{"compound": "silver substituted for aluminum at the (101)[010] symmetrical tilt grain boundary in theta-CuAl2", "system": "1 solute atom per 0.92 nm²", "method": "RPBE", "remark": "not checked against measurements; a lower structure of the clean boundary exists", "impurity segregation energy at the most favourable site with respect to a substitutional lattice site in bulk CuAl2 (negative = exothermic) [eV]": -0.28}